DFT results

Cu3Sn2Sb in P4/mmm was studied in rSCAN (remark: doubtful: it includes the strain energy of another functional's geometry), where its E<sub>form</sub> equals 0.34 eV per atom.
Within N12, FePdPt<sub>4</sub>Sb in No. 123 (remark: doubtful: it includes the strain energy of another functional's geometry) is found to have an E<sub>form</sub> of -0.22 eV per atom.
Within MACE-MPA-0 (machine-learned potential), ZnGeO3 in R-3c is found to have an E<sub>form</sub> of -1.61 eV per atom.
Ge<sub>3</sub>Rb<sub>2</sub>Te<sub>5</sub> in No. 12 was studied in r²SCAN+SOC (remark: doubtful: it includes the strain energy of another functional's geometry), where its E<sub>form</sub> equals -0.45 eV per atom.